Computed values

orthorhombic RhSi (rhodium silicide) (No. 62), vacancy-assisted Ga migration, Si-substitutional, in a pair with V_Si, axes chosen so that c > a > b, rich limits at Δμ_i = 0 or zero vacancy formation energy, whichever is reached first, without other compounds; r2SCAN (remark: this method missed its lab check; diffusion in real samples may be far faster); E_a for diffusion, equilibrium c_v, Rh-rich: 2.18 eV; E_a for diffusion, equilibrium c_v, Si-rich: 3.87 eV
α-quartz SiO2 (P3221), Zr on Si's site next to interstitial Li, in its lowest form at each charge; DD-r²SCAN (remark: the supercell may bias an open shell's anisotropy; not checked against measurements); slope of the defect formation energy versus biaxial strain in the (001) plane (tensile positive) for charge state 0: -251 meV/%; rate of change of the formation energy with uniaxial-stress tensile strain along [100], q = 0, lowest value over orientations: -148 meV/%; rate of change of the formation energy with uniaxial-stress tensile strain along [100], q = 0, highest value over orientations: -26 meV/%
gas-phase dissociative ionization e⁻ + Se(NHMe)(NEtMe) → Se(NEtMe) + NHMe⁺ (rearranged) + 2 e⁻; CCSD(T)//ωB97X-D3(BJ) (remark: not checked against measurements); E_th (thermochemical, 0 K): 8.02 eV
oxygen-assisted abstraction Rh(CH2CHCH2)3* + O* → Rh(CH2CHCH2)2(CH2CHCH)* + OH* on Rh(111) precovered with 10.2 O per nm², cell cross-section 1.57 nm^2; RPBE//rev-vdW-DF2 (remark: an adsorbed state may be short-lived); activation energy relative to the separately adsorbed reactants: 1.98 eV
monoclinic zirconium dioxide, Ti(Zr) defect, total magnetic moment 1 μB for q = -1 and 2 μB for q = -2; DD-r²SCAN (remark: such values missed their lab check); E_abs for electron photoemission to the conduction band from q = -2 (vertical): 1.48 eV
clean TiO2(110) (rutile), ligand transfer O* + PCl3 → O-PCl2* + Cl*, which hands Cl to a top Ti atom (originally bonded to 5 O), 1.15 nm^2 surface supercell; HSE06-D3(BJ)//r²SCAN+rVV10 (remark: not checked against measurements; sensitive to the slab's thickness); reaction energy ΔE = E(product) − E(separated reactants), most favorable site found: -2.26 eV
rhombohedral LAO (No. 167), Co(Al) defect, total magnetic moment 3 μB for q = -1 and 2 μB for q = -2; HSE06 (remark: such energies were too low in their lab check); E_abs for electron photoemission to the conduction band from q = -2 (vertical): 1.26 eV; vertical optical emission energy, defect to valence band, charge -2 before capture: 4.20 eV
gaseous Cu4(C3H9O3P)4(O2CCF3)4 in the saturated vapor over solid Cu4(C3H9O3P)4(O2CCF3)4 (C3H9O3P has SMILES COP(OC)OC), molecular crystal, space group P-1, 2 formula units per primitive cell, an ordered model of a disordered crystal; PBE0-D4//rev-vdW-DF2 (remark: the same calculation in rev-vdW-DF2 missed its lab check on differences between like compounds; melting and decomposition are ignored; this method overstates metal-organics' vapor pressures, on average over tenfold); mole fraction at T(P_vap = 1 Torr): 0.0070
hydroxylated monoclinic-phase HfO2 (-111), OH site density 2.3 per nm² terminal plus 2.3 per nm² bridging, reaction O-H* + O-Hf(OMe)3* → (O)2Hf(OMe)2* + MeOH (later ligand exchange; following O-H* + Hf(OMe)4 → O-Hf(OMe)3* + MeOH; the grafted Hf is bonded to two O of the surface), periodic surface cell, 1.31 nm²; RPBE//r²SCAN+rVV10 (remark: r2SCAN+rVV10 missed its lab check on barriers; the path ends above the lowest product, and the step's own rise may be far lower); overall energy barrier including desorption (largest rise from any state to a later one): 2.78 eV
bare Pd(111), C atom (bonded to 3 C, and to Pd of the surface) of intact adsorbed Ru(EtCp)2, coverage 0.95 per nm²; RPBE ΔSCF on r²SCAN+rVV10 geometries (remark: its lab check passed, but had no case like this; partly dissociated, with a bond stretched by over 18%); C 1s core-level binding energy relative to E_F (calibrated against one experimental peak): 284.03 eV
a free-standing (001) film of 2 cation layers cut from monoclinic (P21/c) Hf0.5Zr0.5O2, Hf and Zr in alternate planes, with 2 × (O replaced by 2 F) on each face per 27 Å² cell; HSE06 on r²SCAN+rVV10 geometries (remark: not checked against measurements; the k-mesh can miss a band edge); electron affinity (E_vac − E_C), higher-E_vac face: 4.05 eV; EA (lower-vacuum-level face): 4.00 eV
intermediate in the aqueous oxidation of the Si-H bond of SiH3-H by H2O2 with F⁻, 3 further explicit waters, etchant at 1 mol/L, its parts already together, multistep oxidation; at this point: adduct; B3LYP-D4/C-PCM; internuclear distance of the scissile Si–H bond to the leaving group: 1.496 Å; new Si–O bond length: 2.041 Å; ∠(new ligand–central atom–leaving group): 79 deg